Computed values

We ran r²SCAN on In dopant on the Ge lattice site at the Shockley partial with 90° between its line and Burgers vector in germanium (Ge) (space group Fd-3m) (Burgers vector 1/6⟨112⟩, line along ⟨110⟩, glide plane (111), core structure: glide set, with the double-period reconstruction, one defect per 16.1 Å of line) (remark: this method missed its lab check in Si) and found that its binding energy to the dislocation in charge state -1 (positive = attractive) is 0.61 eV.
We ran dielectric-dependent r2SCAN hybrid on r2SCAN geometries on P dopant on the C sublattice at the Si core of the 30° Shockley partial on the basal plane in silicon carbide (SiC) (space group P6₃mc) (4H polytype, Burgers vector 1/3⟨1-100⟩, line along ⟨11-20⟩, glide plane (0001), core structure: glide set, with its core atoms paired along the line, one defect per 12.3 Å of line) (remark: the same calculation in r2SCAN missed its lab check in Si) and found that its binding energy to the dislocation in charge state +1 (positive = attractive) is 1.01 eV.
When interstitial O at the threading mixed (a+c) dislocation in gallium nitride (GaN) (space group P6₃mc) (1/3⟨11-23⟩ dislocation on (1-100), line parallel to [0001], energetically preferred core among those found, defect–defect distance along the line 10.4 Å) is calculated with HSE06 on r2SCAN geometries (remark: the same calculation in r2SCAN missed its lab check in Si; the core shifts or is rebuilt, so it depends on the defects' spacing; may not be converged with the cell's size), the segregation energy from the bulk (charge state 0) to the dislocation core (charge state +1), Fermi level at mid-gap, sign chosen so that positive means attraction is 4.31 eV and the binding energy to the dislocation in charge state -2 (positive = attractive) is 5.01 eV.
When As on Ga's site at the Ga core of the Lomer edge dislocation in GaAs (space group F-43m) (Burgers vector 1/2⟨110⟩, line along ⟨110⟩, glide plane (001), core structure: 5/7 ring, one defect per 16.0 Å of line) is calculated with HSE06 on r2SCAN geometries (remark: the same calculation in r2SCAN missed its lab check in Si; the crystal between the cell's cores is strongly sheared), the binding energy to the dislocation in charge state 0 (positive = attractive) is 1.51 eV.
When Mo dopant on the Si lattice site at the Shockley partial with 90° between its line and Burgers vector in silicon (Si) (space group Fd-3m) (Burgers vector 1/6⟨112⟩, line along ⟨110⟩, glide plane (111), core structure: glide set, with the single-period reconstruction, one defect per 15.4 Å of line) is calculated with HSE06 on r2SCAN geometries (remark: the same calculation in r2SCAN missed its lab check), the binding energy to the dislocation (positive = attractive) at a Fermi level 0.1 eV above the VBM is 1.05 eV and the binding energy to the dislocation (positive = attractive) at a Fermi level 0.98 eV above the VBM is 1.49 eV.
When interstitial N at the threading screw (c-type) dislocation in aluminum nitride (AlN) (space group P6₃mc) (b = [0001], line direction [0001], lowest-energy core found, one defect every 10.0 Å along the line) is calculated with r²SCAN (remark: this method missed its lab check in Si), the binding energy to the dislocation in charge state -1 (positive = attractive) is 5.01 eV, the binding energy to the dislocation in charge state +1 (positive = attractive) is 5.09 eV and the binding energy to the dislocation in charge state 0 (positive = attractive) is 4.65 eV.
When nickel replacing gallium at the phosphorus core of the Lomer edge dislocation in gallium phosphide (GaP) (space group F-43m) (Burgers vector 1/2⟨110⟩, line along ⟨110⟩, glide plane (001), core structure: 5/7 ring, one defect per 15.4 Å of line) is calculated with HSE06 on r2SCAN geometries (remark: the same calculation in r2SCAN missed its lab check in Si; may be much too strong, as the cell's other dislocations add to the shear; includes the potential of a charged line, which depends on the cell; the crystal between the cell's cores is strongly sheared), the binding energy to the dislocation (positive = attractive) at a Fermi level 0.37 eV above the VBM is 0.86 eV and the binding energy to the dislocation (positive = attractive) at a Fermi level 1.59 eV above the VBM is 1.32 eV.
When a vacant C site at the Shockley partial with a 90° angle between line and Burgers vector in carbon (C) (space group Fd-3m) (Burgers vector 1/6⟨112⟩, line along ⟨110⟩, glide plane (111), core structure: glide set, with the double-period reconstruction, one defect per 10.1 Å of line) is calculated with HSE06 on r2SCAN geometries (remark: the same calculation in r2SCAN missed its lab check in Si), the segregation energy from the bulk (charge state -1) to the dislocation core (charge state 0), Fermi level at mid-gap, sign chosen so that positive means attraction is 2.86 eV, the binding energy to the dislocation in charge state +1 (positive = attractive) is 2.74 eV, the binding energy to the dislocation in charge state 0 (positive = attractive) is 3.23 eV, the binding energy to the dislocation in charge state -1 (positive = attractive) is 2.68 eV and the binding energy to the dislocation in charge state -2 (positive = attractive) is 3.36 eV.
When N substituting for O at a mixed (a+c) threading dislocation in zinc oxide (ZnO) (space group P6₃mc) (1/3⟨11-23⟩ dislocation on (1-100), line parallel to [0001], energetically preferred core among those found, defect–defect distance along the line 10.4 Å) is calculated with r²SCAN (remark: this method missed its lab check in Si; the core shifts or is rebuilt, so it depends on the defects' spacing; may not be converged with the cell's size), the segregation energy from the bulk (charge state 0) to the dislocation core (charge state +2), Fermi level at mid-gap, sign chosen so that positive means attraction is 0.05 eV, the binding energy to the dislocation in charge state +1 (positive = attractive) is 0.82 eV, the binding energy to the dislocation in charge state 0 (positive = attractive) is 0.60 eV and the binding energy to the dislocation in charge state -1 (positive = attractive) is 0.31 eV.
When interstitial Ni at the P core of the 30° Shockley partial in InP (space group F-43m) (Burgers vector 1/6⟨112⟩, line along ⟨110⟩, glide plane (111), core structure: glide set, with its core atoms paired along the line, one defect per 16.7 Å of line) is calculated with r²SCAN (remark: this method missed its lab check in Si; includes the potential of a charged line, which depends on the cell), the segregation energy from the bulk (charge state +1) to the dislocation core (charge state -1), Fermi level at mid-gap, sign chosen so that positive means attraction is 0.66 eV.